Simulation summary

formula, symmetry, case, theory, result
orthorhombic Pd3Ti2, Cmcm, "Ag on the Pd site (next to 4 Pd and 8 Ti), doped with 8.33% silver", r²SCAN, lattice constant a 14.34 Å; lattice constant b 4.701 Å; lattice constant c 4.627 Å; mean distance from the doped site to its 12 nearest neighbours 2.859 Å; change in volume per atom 0.894 %
rhombohedral Al7Mg(11-20) surface, R-3m, film thickness 4.3 Å, MEAM (force field), surface energy 0.76 J/m²